Calculated properties

According to DFT-r2SCAN, Sc3Zn in Immm has a second-order elastic constant C44 of 28.4 GPa, a second-order elastic constant C55 of 62.0 GPa and a second-order elastic constant C66 of 54.7 GPa.
According to DFT-r2SCAN, YPt2Al3 in P6/mmm has a second-order elastic constant C11 of 228 GPa, a second-order elastic constant C12 of 97.6 GPa, a second-order elastic constant C13 of 91.3 GPa, a second-order elastic constant C33 of 272 GPa and a second-order elastic constant C44 of 71.8 GPa.
At the r²SCAN+U level, Mg2NiTa2O8 in C2/c shows a second-order elastic constant C46 of 2.9 GPa.
At the DFT-r2SCAN level, La4In in P21/c shows a second-order elastic constant C44 of 6.4 GPa, a second-order elastic constant C55 of 15.7 GPa, a second-order elastic constant C66 of 16.8 GPa, a second-order elastic constant C15 of 3.1 GPa, a second-order elastic constant C25 of -1.9 GPa and a second-order elastic constant C35 of -4.2 GPa.